First-principles data

When one Kr atom in SiO2 in non-crystalline form (at one cell's bottleneck, in a ring of 9 Si and 9 O atoms, centred 2.18 Å from the nearest atom of the undisturbed glass, closest contact Kr to O 2.70 Å) is calculated with PBE0-D3(BJ) on r2SCAN+rVV10 geometries (remark: not checked against measurements; a learned potential made the glass), the activation energy for permeation, from the gas phase to the top of the easiest path through the glass is 1.63 eV and the bottleneck energy of the easiest diffusion path through the glass, relative to the most stable site is 2.00 eV.